Computed values

[harmonic transition-state theory on r2SCAN+rVV10//rev-vdW-DF2] the reaction Co(tmeda)Cl2* → Co(tmeda)Cl* + Cl* on Co/Si-terminated CoSi(100), tmeda: tetramethylethylenediamine (remark: the same calculation in rev-vdW-DF2 missed its lab check on barriers; the energy of spin polarization is rev-vdW-DF2's; the slab's lower magnetic state isn't used): decadic logarithm of the forward rate coefficient in s⁻¹ at 200 °C = 10.7, decadic logarithm of the forward rate coefficient in s⁻¹ at 300 °C = 11.2, decadic logarithm of the forward rate coefficient in s⁻¹ at 400 °C = 11.4
[harmonic transition-state theory on rev-vdW-DF2] scission of surface-bound CH3NH2 into surface-bound CH3 and NH2 on Mo(110) (remark: this method missed its lab check on barriers; a lower path, on which other bonds change too, may exist; probably too high; only an estimate, as no saddle converged): decadic logarithm of the forward rate coefficient in s⁻¹ at 200 °C = -1.1, decadic logarithm of the forward rate coefficient in s⁻¹ at 300 °C = 1.2, decadic logarithm of the forward rate coefficient in s⁻¹ at 400 °C = 2.9, log10 of the backward rate constant in site⁻¹ s⁻¹ at 300 °C and unit coverages = -10.0, log₁₀ of the surface reaction probability per collision from the gas phase at 300 °C = -4.5
[harmonic transition-state theory on RPBE//rev-vdW-DF2] CH3C(ads) → CH2C(ads) + H(ads) on Al-terminated Al3Ta(110): decadic logarithm of the forward rate coefficient in s⁻¹ at 200 °C = -0.3, decadic logarithm of the forward rate coefficient in s⁻¹ at 300 °C = 1.9, decadic logarithm of the forward rate coefficient in s⁻¹ at 400 °C = 3.5, log10 of the backward rate constant in site⁻¹ s⁻¹ at 300 °C and unit coverages = 6.7
[harmonic transition-state theory on RPBE//rev-vdW-DF2] reaction hfac* + HI* → Hhfac* + I* on Ir(111), Hhfac: hexafluoroacetylacetone (enol), hfac: hexafluoroacetylacetonate: log10 of the forward rate coefficient in s⁻¹ per surface site at 200 °C, for unit coverages of the reactants = 12.9, log10 of the forward rate coefficient in s⁻¹ per surface site at 300 °C, for unit coverages of the reactants = 12.7, log10 of the forward rate coefficient in s⁻¹ per surface site at 400 °C, for unit coverages of the reactants = 12.6, log10 of the backward rate constant in site⁻¹ s⁻¹ at 300 °C and unit coverages = 0.3
[harmonic transition-state theory on RPBE//rev-vdW-DF2] AlH3I* + TiI3* -> TiHI3* + AlH2I* on γ-TiAl(110) with Al termination (remark: a bond is so stretched that an adsorbate may be little more than its pieces; the saddle is only one stage's, and another may be higher; DFT didn't follow the whole path): log10 of the forward rate coefficient in s⁻¹ per surface site at 200 °C, for unit coverages of the reactants = 7.7, log10 of the forward rate coefficient in s⁻¹ per surface site at 300 °C, for unit coverages of the reactants = 8.6, log10 of the forward rate coefficient in s⁻¹ per surface site at 400 °C, for unit coverages of the reactants = 9.3, log10 of the backward rate constant in site⁻¹ s⁻¹ at 300 °C and unit coverages = 7.6
[harmonic transition-state theory on RPBE//rev-vdW-DF2] TiH(NH)F* fragmentation step giving TiHF* + NH* on a TiN(100) slab with an N/Ti mixed termination (remark: the saddle has no imaginary mode on a rigid slab): decadic logarithm of the forward rate coefficient in s⁻¹ at 200 °C = -11.6, decadic logarithm of the forward rate coefficient in s⁻¹ at 300 °C = -7.2, decadic logarithm of the forward rate coefficient in s⁻¹ at 400 °C = -4.2, log10 of the backward rate constant in site⁻¹ s⁻¹ at 300 °C and unit coverages = 9.9
[harmonic transition-state theory on rev-vdW-DF2] CHNH* → HCN* + H* on the Si-terminated tetragonal WSi2(112) surface (remark: this method missed its lab check on barriers): decadic logarithm of the forward rate coefficient in s⁻¹ at 200 °C = 3.7, decadic logarithm of the forward rate coefficient in s⁻¹ at 300 °C = 5.3, decadic logarithm of the forward rate coefficient in s⁻¹ at 400 °C = 6.5
[harmonic transition-state theory on RPBE//rev-vdW-DF2] the reaction Al(CH3)3Cl* + Ti(CH3)Cl2* → Ti(CH3)2Cl2* + Al(CH3)2Cl* on Al-terminated Al3Ti(110) (remark: the saddle is only one stage's, and another may be higher; DFT didn't follow the whole path): log10 of the forward rate coefficient in s⁻¹ per surface site at 200 °C, for unit coverages of the reactants = 8.1, log10 of the forward rate coefficient in s⁻¹ per surface site at 300 °C, for unit coverages of the reactants = 8.7, log10 of the forward rate coefficient in s⁻¹ per surface site at 400 °C, for unit coverages of the reactants = 9.2
[harmonic transition-state theory on rev-vdW-DF2] surface reaction N(CH3)2_ads → CH3NCH2_ads + H_ads on single-crystal Ru(0001) (remark: this method missed its lab check on barriers): decadic logarithm of the forward rate coefficient in s⁻¹ at 200 °C = 9.7, decadic logarithm of the forward rate coefficient in s⁻¹ at 300 °C = 10.3, decadic logarithm of the forward rate coefficient in s⁻¹ at 400 °C = 10.7, log10 of the backward rate constant in site⁻¹ s⁻¹ at 300 °C and unit coverages = 6.3
[harmonic transition-state theory on optB88-vdW//rev-vdW-DF2] the reaction RhH(PF3)2* → RhH(PF3)* + PF3* on Al/Rh-terminated RhAl(110) (remark: the same calculation in rev-vdW-DF2 missed its lab check on barriers; no saddle, as the path falls straight to the products): decadic logarithm of the forward rate coefficient in s⁻¹ at 200 °C = 6.4, decadic logarithm of the forward rate coefficient in s⁻¹ at 300 °C = 7.6, decadic logarithm of the forward rate coefficient in s⁻¹ at 400 °C = 8.5, log10 of the backward rate constant in site⁻¹ s⁻¹ at 300 °C and unit coverages = 3.9
[harmonic transition-state theory on r2SCAN+rVV10//rev-vdW-DF2] CNH2(ads) → CNH(ads) + H(ads) on Si-terminated TaSi2(10-12) (remark: the same calculation in rev-vdW-DF2 missed its lab check on barriers; the surface itself rearranges): decadic logarithm of the forward rate coefficient in s⁻¹ at 200 °C = 4.1, decadic logarithm of the forward rate coefficient in s⁻¹ at 300 °C = 5.8, decadic logarithm of the forward rate coefficient in s⁻¹ at 400 °C = 6.9, log10 of the backward rate constant in site⁻¹ s⁻¹ at 300 °C and unit coverages = 2.5
[harmonic transition-state theory on RPBE//rev-vdW-DF2] reaction Ni(EtCp)* → Ni* + (EtCp)* on Ni-terminated δ-Ni2Si(100) (axes b < a < c): decadic logarithm of the forward rate coefficient in s⁻¹ at 200 °C = 5.4, decadic logarithm of the forward rate coefficient in s⁻¹ at 300 °C = 6.8, decadic logarithm of the forward rate coefficient in s⁻¹ at 400 °C = 7.7, log10 of the backward rate constant in site⁻¹ s⁻¹ at 300 °C and unit coverages = 8.8